## anatase TiO2 (space group I41/amd), Fe on Ti's site, charge -1, spin 5/2, about D2d symmetry, nucleus: Ti with 6 O at 1.90 to 2.00 Å, 3.03 Å from the atom with the most spin, mean of 4 alike
r2SCAN on HSE06 geometries results
remark: hardly checked against measurements for such a metal; in a test radical the isotropic part was over 25% off the all-electron value
isotropic ⁴⁷Ti hyperfine coupling a: -0.37 MHz
axial ⁴⁷Ti hyperfine coupling b (A∥ = a + 2b): -0.17 MHz